Calculated properties

Compound  System  Functional  Remark  Interlayer binding energy per interface [meV/Å^2]  Electrostatic potential jump from the vacuum below to the vacuum above [mV]  Perpendicular 2D polarization P_⊥ (positive from bottom to top) [pC/m]
a 3-layer stack of BN in Ab Ba Ab stacking  sites lettered from the bottom, anions in capitals  r2SCAN+rVV10  not checked against measurements  20.59  0.0  0.000